Computed values

r2SCAN+rVV10 predicts that polar orthorhombic HfO2 (space group 29) with cation-site Ho at 6.25% and compensating O vacancies on 1.56% of the O sublattice (zero pressure, one Hf30Ho2O63 SQS) has a Z*(Ho), mean of 3.94 e, a Z*(Hf), mean of 5.17 e and a Z*(O), mean of -2.59 e.